diffusive transport of lanthanum in the bulk of rhodium
functional: RPBE
remark: the same calculation in r2SCAN missed its lab check
excess energy of La on a substitutional site over the most favorable La configuration there: 0.00 eV
E(La_Rh + V_Rh pair) − E(most stable La state there): 0.68 eV